We ran rev-vdW-DF2 on PtF6 adsorbed on Si-terminated PtSi(011) (axes b < a < c) with 5.1 F per nm² adsorbed beforehand (supercell area of 1.58 nm²) (remark: this method missed its lab check on clean surfaces; the surface itself rearranges; an adsorbed state may be short-lived) and found that its adsorption energy (negative if bound) is -4.01 eV.
When a C atom (bonded to 3 H and Si; one of 2 alike) of intact adsorbed SiMe2(OMe)2 on clean Cu(111) surface (θ = 1.14 nm⁻²) is calculated with r2SCAN on r2SCAN+rVV10 geometries (remark: the hole is probably overscreened in this small cell), the Bader charge of C (with the core hole, counting its charge) is -1.45 e and the adsorbate's gain of Bader electrons with the core hole (which overstates the charge transfer) is 0.40.
When the reaction N2H4 → NH2* + NH2* (dissociative adsorption) on bare Al(111) (1.10 nm² cell) is calculated with transition-state theory on rev-vdW-DF2//r2SCAN+rVV10 (remark: r2SCAN+rVV10 missed its lab check on barriers; a structure isn't fully relaxed), the log10 of the rate constant of crossing the barrier in s⁻¹ (from the adsorbed state, 100 °C) is 8.1, the log10 of the rate constant of crossing the barrier in s⁻¹ (from the adsorbed state, 200 °C) is 9.0, the log10 of the rate constant of crossing the barrier in s⁻¹ (from the adsorbed state, 300 °C) is 9.6 and the log10 of the rate constant of crossing the barrier in s⁻¹ (from the adsorbed state, 400 °C) is 10.1.
When Pt diffusion along the (10-11)[1-210] symmetric tilt grain boundary in hcp Ru is calculated with RPBE (remark: the same calculation in r2SCAN missed its lab check), the segregation energy from its most stable site in bulk Ru (negative if bound) is -0.06 eV.
We ran r2SCAN on r2SCAN+rVV10 geometries on a Zr atom (in Cl2Zr; bonded to 2 Cl, and to 3 N of the surface) of reacted ZrCl4 (split into Cl2Zr (on N and Si) and 2 × Cl (on Si)) on bare β-Si3N4(10-10) (coverage 0.76 per nm²) (remark: other products may be lower) and found that its Bader charge of Zr (ground state) is 2.32 e.
When the polar Pca2₁ phase of Hf0.5Zr0.5O2 with 6.25 cat.% Sn ((111) film with εxx = εyy = 0% in the film plane, one Hf15Zr15Sn2O64 SQS supercell, homogeneous reversal, former spacer layers carrying the polarization afterwards and former polar layers acting as spacers) is calculated with r2SCAN (remark: the same calculation in r2SCAN+rVV10 missed its lab check; another path to the same state is lower; real films switch at far lower fields), the intrinsic coercive field from the path's steepest slope (forward) is 10.4 MV/cm and the intrinsic coercive field from the path's steepest slope (backward) is 10.1 MV/cm.
When the gas-phase ligand exchange Ru(Me-amd)2(CO)2 + AlH3 → RuH(Me-amd)(CO)2 + AlH2(Me-amd) (Me-amd: N,N'-dimethylacetamidinate) is calculated with transition-state theory with Eckart tunneling on ωB97M-V//ωB97X-D3(BJ) (remark: not checked against measurements; in ωB97M-V at 300 °C it's limited by collisions, so only an upper bound; one step's saddle wasn't found in DFT; overstated, as the saddle lies below the reactants), the log10 of the reaction probability per collision (400 °C, high-pressure limit) is 0.0.
When the aqueous WO2(OH)-OWO2OH + HF2⁻ reaction (W–O cleavage, WO3 cluster model) (with 2 extra explicit water molecules and 1 M etchant, route where the new group first attaches to the metal) is calculated with r2SCAN-D4/SMD//B3LYP-D4 (remark: this method missed its lab check; no saddle was found, so a constrained structure stands in for it; includes the metal's uptake of water; the metal may hold too few waters; forms with a further bridge, which can be much lower, were left out), the Gibbs energy of the third transition state relative to the separated reactants (W-O breaks, 25 °C) is -61.5 kJ/mol.
When an O atom (bonded to 3 In and 1 Ga; 3.32 Å from the defect) at an O vacancy holding one H (charge -1; as H on metal; the missing O was bonded to 1 In and 2 Ga; nearest metals Ga at 1.7 Å, In at 2.0 Å, Ga at 3.0 Å, Ga at 3.5 Å and Ga at 3.5 Å) in amorphous In-Ga-O with In:Ga = 1:1 is calculated with LAK on r2SCAN geometries (remark: such values missed their lab check; a learned potential made the glass; it may ionize in a larger cell; metals trap two of the electrons, and in HSE06 such forms are almost never as stable as charge +1; includes a lasting rearrangement of the glass), the quadrupole coupling C_Q of ¹⁷O is 2.65 MHz.
When the aqueous reaction Si(NHSiH3)(NH2)2-NH2 + HF + HCl (Si–N cleavage, silicon nitride cluster model) (3 extra explicit H2O, [preassociated etchant] = 1 M, associative mechanism) is calculated with B3LYP-D4/C-PCM (remark: this method missed its lab check; ωB97M-V's Si-N barriers are far below those from measured etch rates), the Gibbs energy rise at 25 °C (between the two points that set ωB97M-V's barrier) is 27.3 kJ/mol.
We ran r2SCAN on vacancy-assisted Rh migration in niobium monocarbide (NbC) in Fm-3m, No. 225 (Nb-site substitutional–vacancy pair, vacancy also on the Nb site) (remark: not checked against measurements; activation energies built on it missed their lab check) and found that its migration barrier (in all three dimensions) is 4.30 eV and its top of the highest hop in which the guest moves (above the lowest guest-vacancy pair) is 2.22 eV.
We ran r2SCAN+rVV10 on Sn(NMe2)4 adsorbed on bare bixbyite In2O3(111) (coverage 0.56 × 10¹⁴ cm⁻², molecular state) (remark: a bond of the surface opens) and found that its net Bader charge on the adsorbate is 0.19 e and its vacuum level shift on adsorption is -0.77 eV.
When Au on Ga's site in zinc-blende GaP in F-43m is calculated with DD-RSH-CAM (remark: may be too deep), the emission width at 300 K (hole capture at charge -2) is 0.22 eV.
When a Ga atom (bonded to 4 O; 2.38 Å from the defect) at an O vacancy (charge +2; the missing O was bonded to 3 Ga; nearest metals Ga at 1.8 Å, Ga at 2.0 Å, Ga at 2.4 Å, Ga at 3.2 Å and Ga at 3.2 Å) in amorphous Ga-Zn-O with Ga:Zn = 5:1 is calculated with LAK on r2SCAN geometries (remark: such values missed their lab check; a learned potential made the glass; the sign means little, as η is near 1), the quadrupole coupling C_Q of ⁷¹Ga is -14.6 MHz.
We ran r2SCAN ΔSCF on a Zn atom (with a share of the trapped electrons; neighbours O at 1.95, 2.02 and 2.02 Å; nearest metal In at 2.55 Å; 4.16 Å from the defect) at interstitial H (charge -1; as a hydroxyl; nearest metals Zn at 2.4 Å, Zn at 2.4 Å, Zn at 2.7 Å, Zn at 2.7 Å and Zn at 3.0 Å) in amorphous In-Zn-O with In:Zn = 1:5 (remark: not checked against measurements; a learned potential made the glass; it may ionize in a larger cell; metals trap two of the electrons, and in HSE06 such forms are almost never as stable as charge +1; includes a lasting rearrangement of the glass; without the cell's charged background, about 0.2 eV higher per unit of positive charge) and found that its core-level Zn 2p binding-energy shift (relative to its element's mean in the defect-free film) is -0.14 eV.
When the Cl_C-P_Si complex in 4H-silicon carbide in P6_3mc, No. 186 (4H, q = +2, sites: C (4 Si at 1.89 Å) and Si (4 C at 1.89–1.90 Å)) is calculated with r2SCAN, the Bader charge of C (mean over 2 atoms 2.1 Å from the defect's centre) is -2.49 e, the Bader charge of C (one atom 2.2 Å from the defect's centre) is -2.48 e, the Bader charge of Si (mean over 4 atoms 3.0 Å from the defect's centre) is 2.72 e, the Bader charge of C (mean over 2 atoms 3.4 Å from the defect's centre) is -2.73 e, the Bader charge of Si (mean over 4 atoms 3.5 Å from the defect's centre) is 2.73 e and the Bader charge of C (mean over 3 atoms 4.1 Å from the defect's centre) is -2.72 e.
When solute Zn atoms in hafnium carbide (HfC) in Fm-3m, No. 225 (chemical-potential range limited by precipitation of the pure elements or by vacancies forming spontaneously, without other compounds as competing phases) is calculated with RPBE on r2SCAN geometries (remark: not checked against measurements), the equilibrium activation energy of diffusion as an interstitial, from its most stable site (Hf-rich) is 5.39 eV and the equilibrium activation energy of diffusion as an interstitial, from its most stable site (C-rich) is 4.27 eV.
We ran DD-PBE0 on HSE06 geometries on the Hg_Ge defect in germanium-I (at the measured lattice, charge -1, spin 1/2, about Cs symmetry, nucleus: Ge with 3 Ge at 2.42 to 2.43 Å and 1 Hg at 2.50 Å, 4.13 Å from the atom with the most spin) (remark: probably depends on the cell's size; sensitive to the k-mesh; rough, as it's sensitive to the k-mesh; the isotropic part lacks core polarization) and found that its isotropic ⁷³Ge hyperfine coupling a is 3.46 MHz and its axial ⁷³Ge hyperfine coupling b (A∥ = a + 2b) is -0.31 MHz.
We ran ωB97M-V/SMD//B3LYP-D4 with no outer waters on the neutral complex [Au(C3H2O4)(OH)(H2O)] in water (square planar, singlet, ligand bound by 2 carboxyl O; ligand, in any protonation state: malonate) and found that its HOMO energy is -10.512 eV, its LUMO energy (may be a diffuse state) is -1.286 eV, its continuum solvation energy is -146.3 kJ/mol and its dipole moment is 11.99 D.
When a single rhodium adatom at a close-packed step of Ag(100) is calculated with transition-state theory on PBEsol with r2SCAN+rVV10's prefactor (remark: the same calculation in r2SCAN+rVV10 missed its lab check on barriers; the adatom is metastable, as it's lower once it enters or rearranges the surface), the rate per path of hopping along the step's foot (25 °C) is 210 s⁻¹, the rate per path of hopping along the step's foot (100 °C) is 25000 s⁻¹, the rate per path of hopping along the step's foot (250 °C) is 5.6e+06 s⁻¹ and the rate per path of hopping along the step's foot (400 °C) is 1.1e+08 s⁻¹.
We ran r2SCAN on an O atom (bonded to 3 In and 1 Zn at 1.97 to 2.28 Å) in amorphous In-Zn-O with In:Zn = 1:1 (defect-free, melt-quenched sample 6) (remark: such values missed their lab check; a learned potential made the glass) and found that its quadrupole coupling C_Q of ¹⁷O is -2.75 MHz and its field-gradient asymmetry η is 0.84.
When a free-standing (010) film of 6 cation layers cut from polar orthorhombic (Pca21) Hf0.5Zr0.5O2 (polar axis c, Hf and Zr in alternate planes, with 2 HCl taken up on each face per 27 Å² cell) is calculated with r2SCAN+rVV10 (remark: not checked against measurements; the bare film is only metastable), the energy change from the bare film (per HCl taken up, negative if favorable) is -2.060 eV.
When the Si_O defect in magnesium aluminate spinel is calculated with r2SCAN with HSE06 band edges (remark: an unsure finite-size correction; the host's gap may be too narrow), the transition level above valence band (+5/+4) is 1.43 eV and the transition level below conduction band (+5/+4) is 5.76 eV.
When a shorted metal-ferroelectric-metal structure of Pca2_1 Hf0.5Zr0.5O2(001) with Pd(111) as top and bottom electrodes (film thickness 8 cation planes, chemically ordered alloy, face-centered cubic palladium strained in-plane to match the film, atomically sharp interfaces, single-domain state, P measured from cubic fluorite) is calculated with TASK on r2SCAN+rVV10 geometries (remark: not checked against measurements; the electrode is strained by up to 5.4%), the out-of-plane electric field in the film (negative if it opposes the polarization) is 4.0 MV/cm.
We ran r2SCAN+rVV10 on a neutral As atom on Si's site in hydrogen-covered (11-20) surface of 4H-SiC (cell area 1.07 nm²) and found that its mean length of the As atom's bonds to the host (in the top atomic layer) is 2.07 Å, its mean length of the As atom's bonds to the host (in the second atomic layer) is 1.94 Å, its mean length of the As atom's bonds to the host (in the third atomic layer) is 1.94 Å, its mean length of the As atom's bonds to the host (in the fourth atomic layer) is 1.94 Å, its mean length of the As atom's bonds to the host (in the fifth atomic layer) is 1.94 Å and its mean length of the As atom's bonds to the host (in the top atomic layer, without that site's H) is 2.00 Å.
We ran HSE06 on substitutional vanadium on the Mg site in B1 magnesium oxide (charge +2, spin 1/2, about D4h symmetry) and found that its net spin on all the Mg atoms is 0.00 electrons, its net spin on all the O atoms is 0.03 electrons and its net spin on all the V atoms is 0.96 electrons.
We ran r2SCAN on an In atom (bonded to 6 O at 2.16 to 2.26 Å) in a-InGaZnO (In:Ga:Zn = 3:1:1) (defect-free, melt-quenched sample 6) (remark: such values missed their lab check, which had only other elements; a learned potential made the glass; the sign means little, as η is near 1) and found that its quadrupole coupling C_Q of ¹¹⁵In is -97 MHz and its field-gradient asymmetry η is 0.90.
When an N atom (in H3N2; bonded to 2 H and N, and to Zn of the surface; donating an H bond to O) of the adsorbed product of the step OH* + N2H4 → NHNH2* + H2O on (0001)-oriented wurtzite-phase ZnO, surface-hydroxylated to 5.6 bridging OH groups/nm² (θ = 0.92 nm⁻²) is calculated with HSE06 ΔSCF on r2SCAN+rVV10 geometries (remark: not checked against measurements; the slab has an unscreened polarization field; the product may have lower forms), the core-level N 1s binding-energy shift (relative to N bonded to 2 H and N in gaseous N2H4) is -2.57 eV.
When Al(N(CH3)2)I2 adsorbed on Al/Cu-terminated θ-CuAl2(101) is calculated with r2SCAN+rVV10//rev-vdW-DF2 (remark: the same calculation in rev-vdW-DF2 missed its lab check on binding energies), the harmonic free energy of adsorption at 10 Pa (200 °C) is -1.11 eV, the harmonic free energy of adsorption at 10 Pa (300 °C) is -0.81 eV and the harmonic free energy of adsorption at 10 Pa (400 °C) is -0.52 eV.
When N on O's site in θ-Al2O3 in C2/m (on the O site with 4 Al neighbours at a mean 1.93 Å, net spin 1 μB at charge 0 and 0 μB at charge -1, in a metastable form at charge 0) is calculated with HISS (remark: such values missed their lab check), the relaxation energy (charge 0, from the geometry of charge -1) is 1.68 eV, the Huang Rhys factor (charge 0, from the geometry of charge -1) is 28, the effective phonon energy (charge 0, along the 0/-1 configuration coordinate) is 54 meV, the relaxation energy (charge -1, from the geometry of charge 0) is 1.87 eV, the Huang Rhys factor (charge -1, from the geometry of charge 0) is 26 and the effective phonon energy (charge -1, along the 0/-1 configuration coordinate) is 67 meV.
When the gas-phase protolysis NbCl5 + CH3C(O)OH → Nb(CH3C(O)O)Cl4 + HCl is calculated with ωB97M-V//ωB97X-D3(BJ), the Eckart tunneling factor at the highest transition state (100 °C) is 1, the Eckart tunneling factor at the highest transition state (200 °C) is 1, the Eckart tunneling factor at the highest transition state (300 °C) is 1 and the Eckart tunneling factor at the highest transition state (400 °C) is 1.
We ran PBEsol on interstitial B at the coincidence interface of tetragonal MoSi2(110) with TiN(001) (one solute atom per 1.06 nm², matched at 6:12 surface cells, rotated by 1.7°, TiN strained by 2.7% and -3.8%) (remark: not checked against measurements; an idealized interface, with no sites tried inside the TiN) and found that its segregation energy from an interstitial site in bulk MoSi2 (negative if bound) (most stable site) is -2.55 eV.